First-principles data

Crystal; System; Functional; Remark; Smallest bond length between Al of the adsorbate and Ru of the surface [angstrom]; d_min(Al_ads-Al_surf) [angstrom]; Smallest bond length between N of the adsorbate and Al of the surface [angstrom]; r_max(Al–N), adsorbate-internal bonds [angstrom]; r_max(C–N), adsorbate-internal bonds [angstrom]
Al(N(CH3)2)3 adsorbed on Al-terminated RuAl(100) precovered with 3.1 N(CH3)2 per nm²; surface cell area 1.61 nm²; rev-vdW-DF2; "the layer rearranges into a higher form than its reference, and a lower one may exist; the search may have missed a lower arrangement of the layer"; 2.65; 2.70; 2.01; 2.01; 1.47